DFT results

[r2SCAN meta-GGA] CaCu5-type YFe5 (P6/mmm): plasma frequency = 4.27 eV, rms Fermi velocity = 3.54 ×10⁵ m/s, resistivity times mean free path = 13.1 ×10⁻¹⁶ Ω m², lowest plasma frequency = 4.21 eV, highest plasma frequency = 4.39 eV, resistivity times mean free path along best axis = 11.7 ×10⁻¹⁶ Ω m²
[r2SCAN meta-GGA] YFeNiSi2 (I-4m2): plasma frequency = 3.02 eV, rms Fermi velocity = 3.13 ×10⁵ m/s, resistivity times mean free path = 17.3 ×10⁻¹⁶ Ω m², lowest plasma frequency = 3.01 eV, highest plasma frequency = 3.03 eV, resistivity times mean free path along best axis = 16.8 ×10⁻¹⁶ Ω m²
[r2SCAN meta-GGA] NbCo5Al4 (P4/mmm): plasma frequency = 3.72 eV, rms Fermi velocity = 4.36 ×10⁵ m/s, resistivity times mean free path = 17.4 ×10⁻¹⁶ Ω m², lowest plasma frequency = 2.71 eV, highest plasma frequency = 4.14 eV, resistivity times mean free path along best axis = 14.1 ×10⁻¹⁶ Ω m²
[r2SCAN meta-GGA] Y3NiPd2 (P21/m): plasma frequency = 3.28 eV, rms Fermi velocity = 3.56 ×10⁵ m/s, resistivity times mean free path = 17.5 ×10⁻¹⁶ Ω m², lowest plasma frequency = 2.74 eV, highest plasma frequency = 3.84 eV, resistivity times mean free path along best axis = 13.3 ×10⁻¹⁶ Ω m²
[r2SCAN meta-GGA] Mg14NiSn (P-6m2): plasma frequency = 4.45 eV, rms Fermi velocity = 7.10 ×10⁵ m/s, resistivity times mean free path = 18.5 ×10⁻¹⁶ Ω m², lowest plasma frequency = 4.37 eV, highest plasma frequency = 4.62 eV, resistivity times mean free path along best axis = 16.8 ×10⁻¹⁶ Ω m²
[r2SCAN meta-GGA] CaY3 (P-6m2): plasma frequency = 1.70 eV, rms Fermi velocity = 2.39 ×10⁵ m/s, resistivity times mean free path = 42.9 ×10⁻¹⁶ Ω m², lowest plasma frequency = 0.88 eV, highest plasma frequency = 1.99 eV, resistivity times mean free path along best axis = 32.1 ×10⁻¹⁶ Ω m²
[r2SCAN meta-GGA] Sc2TlP (R-3m): plasma frequency = 3.91 eV, rms Fermi velocity = 4.91 ×10⁵ m/s, resistivity times mean free path = 16.9 ×10⁻¹⁶ Ω m², lowest plasma frequency = 2.99 eV, highest plasma frequency = 4.30 eV, resistivity times mean free path along best axis = 14.8 ×10⁻¹⁶ Ω m²
[r2SCAN meta-GGA] La8Co3Rh (Cm): plasma frequency = 2.14 eV, rms Fermi velocity = 2.84 ×10⁵ m/s, resistivity times mean free path = 32.9 ×10⁻¹⁶ Ω m², lowest plasma frequency = 1.71 eV, highest plasma frequency = 2.44 eV, resistivity times mean free path along best axis = 25.9 ×10⁻¹⁶ Ω m²
[r2SCAN meta-GGA] Zn3Al4 (C2/m): plasma frequency = 9.38 eV, rms Fermi velocity = 12.4 ×10⁵ m/s, resistivity times mean free path = 7.46 ×10⁻¹⁶ Ω m², lowest plasma frequency = 8.75 eV, highest plasma frequency = 10.30 eV, resistivity times mean free path along best axis = 6.51 ×10⁻¹⁶ Ω m²
[r2SCAN+U] ZnFe(PO4)2 (P21/m): plasma frequency = 1.04 eV, rms Fermi velocity = 1.43 ×10⁵ m/s, resistivity times mean free path = 69.8 ×10⁻¹⁶ Ω m², lowest plasma frequency = 0.33 eV, highest plasma frequency = 1.30 eV, resistivity times mean free path along best axis = 47.7 ×10⁻¹⁶ Ω m²
[r2SCAN meta-GGA] TiMo2NiP4 (P-3m1): plasma frequency = 2.55 eV, rms Fermi velocity = 3.00 ×10⁵ m/s, resistivity times mean free path = 25.2 ×10⁻¹⁶ Ω m², lowest plasma frequency = 2.54 eV, highest plasma frequency = 2.57 eV, resistivity times mean free path along best axis = 23.9 ×10⁻¹⁶ Ω m²
[r2SCAN meta-GGA] Nb4SnGeB2 (P-6m2): plasma frequency = 3.76 eV, rms Fermi velocity = 4.16 ×10⁵ m/s, resistivity times mean free path = 16.3 ×10⁻¹⁶ Ω m², lowest plasma frequency = 3.60 eV, highest plasma frequency = 3.84 eV, resistivity times mean free path along best axis = 14.7 ×10⁻¹⁶ Ω m²
[r2SCAN+rVV10] Fr4BiBr (C2/c): plasma frequency = 0.27 eV, rms Fermi velocity = 2.71 ×10⁵ m/s, lowest plasma frequency = 0.25 eV, highest plasma frequency = 0.30 eV
[r2SCAN meta-GGA] CrRh6Zn (P4/mmm): plasma frequency = 4.28 eV, rms Fermi velocity = 2.88 ×10⁵ m/s, resistivity times mean free path = 8.94 ×10⁻¹⁶ Ω m², lowest plasma frequency = 3.61 eV, highest plasma frequency = 4.58 eV, resistivity times mean free path along best axis = 7.93 ×10⁻¹⁶ Ω m²
[r2SCAN meta-GGA] La2Au3Sn6 (Cmcm): plasma frequency = 2.70 eV, rms Fermi velocity = 4.30 ×10⁵ m/s, resistivity times mean free path = 31.9 ×10⁻¹⁶ Ω m², lowest plasma frequency = 2.61 eV, highest plasma frequency = 2.79 eV, resistivity times mean free path along best axis = 29.8 ×10⁻¹⁶ Ω m²
[r2SCAN meta-GGA] Ca3Ni6GaB2 (R-3m): plasma frequency = 3.38 eV, rms Fermi velocity = 3.48 ×10⁵ m/s, resistivity times mean free path = 16.5 ×10⁻¹⁶ Ω m², lowest plasma frequency = 2.74 eV, highest plasma frequency = 4.38 eV, resistivity times mean free path along best axis = 11.1 ×10⁻¹⁶ Ω m²
[r2SCAN meta-GGA] Ta2Cr3Si (P63/mmc): plasma frequency = 2.54 eV, rms Fermi velocity = 3.32 ×10⁵ m/s, resistivity times mean free path = 26.6 ×10⁻¹⁶ Ω m², lowest plasma frequency = 2.52 eV, highest plasma frequency = 2.57 eV, resistivity times mean free path along best axis = 24.3 ×10⁻¹⁶ Ω m²
[r2SCAN meta-GGA] Y3Sc4Pd4 (Immm): plasma frequency = 2.12 eV, rms Fermi velocity = 2.02 ×10⁵ m/s, resistivity times mean free path = 24.3 ×10⁻¹⁶ Ω m², lowest plasma frequency = 1.31 eV, highest plasma frequency = 2.59 eV, resistivity times mean free path along best axis = 17.2 ×10⁻¹⁶ Ω m²
[r2SCAN meta-GGA] LaCo2GaC (Cmcm): plasma frequency = 2.12 eV, rms Fermi velocity = 1.98 ×10⁵ m/s, resistivity times mean free path = 24.6 ×10⁻¹⁶ Ω m², lowest plasma frequency = 1.78 eV, highest plasma frequency = 2.55 eV, resistivity times mean free path along best axis = 18.9 ×10⁻¹⁶ Ω m²
[r2SCAN meta-GGA] HfZr5Co6 (Immm): plasma frequency = 4.48 eV, rms Fermi velocity = 5.03 ×10⁵ m/s, resistivity times mean free path = 13.1 ×10⁻¹⁶ Ω m², lowest plasma frequency = 4.41 eV, highest plasma frequency = 4.52 eV, resistivity times mean free path along best axis = 12.8 ×10⁻¹⁶ Ω m²
[r2SCAN meta-GGA] Ti5Pd4Pt (P4/mmm): plasma frequency = 4.62 eV, rms Fermi velocity = 4.06 ×10⁵ m/s, resistivity times mean free path = 9.82 ×10⁻¹⁶ Ω m², lowest plasma frequency = 4.49 eV, highest plasma frequency = 4.68 eV, resistivity times mean free path along best axis = 9.45 ×10⁻¹⁶ Ω m²
[r2SCAN meta-GGA] La2Pt3Al4Si (P-4m2): plasma frequency = 3.93 eV, rms Fermi velocity = 4.75 ×10⁵ m/s, resistivity times mean free path = 16.5 ×10⁻¹⁶ Ω m², lowest plasma frequency = 1.90 eV, highest plasma frequency = 4.62 eV, resistivity times mean free path along best axis = 12.2 ×10⁻¹⁶ Ω m²
[r2SCAN meta-GGA] EuRhIn2 (Cmcm): plasma frequency = 3.61 eV, rms Fermi velocity = 4.07 ×10⁵ m/s, resistivity times mean free path = 17.5 ×10⁻¹⁶ Ω m², lowest plasma frequency = 2.83 eV, highest plasma frequency = 4.16 eV, resistivity times mean free path along best axis = 12.5 ×10⁻¹⁶ Ω m²
[r2SCAN meta-GGA] MgNiPt2 (I4/mmm): plasma frequency = 5.68 eV, rms Fermi velocity = 5.37 ×10⁵ m/s, resistivity times mean free path = 10.6 ×10⁻¹⁶ Ω m², lowest plasma frequency = 5.37 eV, highest plasma frequency = 5.83 eV, resistivity times mean free path along best axis = 9.70 ×10⁻¹⁶ Ω m²